DFT results

Task: estimate the LAK on r2SCAN geometries result for MgZnO2 (Pmc21) with F on 1.56% of the O sites (6.6×10²⁰ cm⁻³) (ordered alloy, periodic array of neutral dopants, site beside 2 Mg and 2 Zn, at the undoped r2SCAN lattice, site symmetry m, no spin-orbit coupling) (remark: not checked against measurements; another form is close in energy, and other methods may prefer it).
Answer: ratio of free-electron concentration to dopant concentration 1

Q: What does ωB97M-V//ωB97X-D3(BJ) give for the gas-phase protolysis HfI4 + CH3C(O)OH → Hf(CH3C(O)O)I3 + HI (remark: this method missed its lab check on transition metals' reaction enthalpies)?
A: The enthalpy change of the reaction at 298 K is -34.1 kJ mol⁻¹, the reaction Gibbs energy ΔrG at 100 °C and 1 bar is -32.2 kJ mol⁻¹, the reaction Gibbs energy ΔrG at 200 °C and 1 bar is -31.5 kJ mol⁻¹, the reaction Gibbs energy ΔrG at 300 °C and 1 bar is -31.0 kJ mol⁻¹ and the reaction Gibbs energy ΔrG at 400 °C and 1 bar is -30.5 kJ mol⁻¹.

Q: What does DD-r2SCAN give for a Mg(Hf)-Ti(Hf) pair in monoclinic hafnium dioxide (most favourable atomic arrangement for each defect charge) (remark: the pair may not be bound; the supercell may bias an open shell's anisotropy; not checked against measurements)?
A: The slope of defect formation energy vs. (001) biaxial tensile strain, charge state -3, Fermi level at VBM is -49 meV/% and the slope of defect formation energy vs. tensile strain, uniaxial stress along [100], charge -3, Fermi level at the valence band edge is -139 meV/%.

Task: estimate the ωB97M-V/SMD//B3LYP-D4 result for the intermediate in the aqueous cleavage of the Ga-O bond of Ga(OH)2(H2O)-OGa(OH)2(H2O) (a cluster model of Ga2O3) by HO2⁻ (keeping its O-O bond) (3 further explicit waters, etchant at 1 mol/L, a path on which the metal first binds the new group; at this point: with the bond whole and a new group other than water on the metal).
Answer: Ga–O(leaving group) Wiberg bond index 0.50, IAO charge on the central Ga atom 1.36 e and IAO-derived partial atomic charge on the O being displaced -0.84 e